Calculated properties

Within r2SCAN+rVV10, the etch step (*O)Si(CH3)3 + HF(g) → *OH + SiF(CH3)3(g) (HF breaking the last Si-O back bond) on TMS-capped α-cristobalite SiO2(101) (2.4 OTMS/nm², 2.4 OH/nm²) (surface unit cell of 1.63 nm²) (remark: this method missed its lab check on barriers) is found to have an activation energy Ea, referenced to the adsorbed state of 1.32 eV, a transition-state energy relative to the separated reactants of 0.70 eV and a reverse reaction barrier with the products still adsorbed of 1.63 eV.